Crystal; Symmetry; Case; Method; Result; lab value
NbO3Sn; P-1, triclinic; -; r2SCAN+rVV10; calculated bandgap energy 0.0 eV; -
GeSSe; Cc, monoclinic; -; r2SCAN+rVV10; "D_calc 3.73 g cm⁻³; decomposition energy ΔEd (compound minus competing phases) 12 meV/atom; E_coh per atom 3.62 eV atom⁻¹"; GeSSe (β): density 3.6 g/cm³ (phase obtained by shock compression)
AsGe3Ru8ScTi2V; P4/mmm, tetragonal; ISPIN = 1; r2SCAN; "D_calc 9.69 g cm⁻³; E_coh per atom 5.79 eV atom⁻¹; electronic density of states at the Fermi level N(EF) 0.515 per eV per atom"; -
F4Rh3; R-3, rhombohedral; -; r2SCAN; heat of formation -1.0 eV atom⁻¹; -